With rev-vdW-DF2, we obtain for TiPtGe2 (titanium platinum germanide) (space group #26) (remark: doubtful: it includes the strain energy of another functional's geometry) a formation energy of -0.46 eV/atom.

Calculations on Sc3RhCo2 (space group P4/mmm) with MACE-MPA-0 (machine-learned potential) yield a formation energy of -0.57 eV/atom.

Calculations on Y2RuF2 (yttrium ruthenium fluoride) (space group #139) with GGA-PBEsol yield a formation energy of -2.27 eV/atom.

With rev-vdW-DF2, we obtain for CdI2-type HfTe2 a formation energy of -0.83 eV/atom.

Calculations on Ba2Sr2Zn intermetallic (space group #139) with rev-vdW-DF2 (remark: doubtful: it includes the strain energy of another functional's geometry) yield a formation energy of -0.09 eV/atom.

With rVV10, we obtain for Al3GaTe10 (space group P1) (remark: doubtful: it relaxed to a cell whose proportions differ from the given one's by over 8%) a formation energy of -0.28 eV/atom.

Calculations on Rb2Se5 (rubidium selenide) (space group #12) with DFT-LDA (remark: doubtful: it includes the strain energy of another functional's geometry) yield a formation energy of -0.58 eV/atom.

With r2SCAN+rVV10, we obtain for WAs (tungsten arsenide) (space group #109) (remark: doubtful: it includes the strain energy of another functional's geometry) a formation energy of 0.14 eV/atom.

Calculations on ScInLa2Se6 (scandium indium lanthanum selenide) (space group #6) with PBEsol+D3(BJ)-ATM (remark: doubtful: it includes the strain energy of another functional's geometry) yield a formation energy of -1.43 eV/atom.

With optPBE-vdW, we obtain for Cs2TlH3F6 (space group C2/m) (remark: doubtful: it includes the strain energy of another functional's geometry) a formation energy of -2.16 eV/atom.

Calculations on V8Ni (space group I4/mmm) with HSE06 hybrid DFT (remark: doubtful: it includes the strain energy of another functional's geometry) yield a formation energy of -0.07 eV/atom.

With GGA-PBEsol, we obtain for Ti3Au5 intermetallic (space group #123) a formation energy of -0.46 eV/atom.